At the PBE0@PBE level, K2MgH4 in I4/mmm (+3.6% biaxial strain in the (001) plane) shows a computed band gap of 5.15 eV.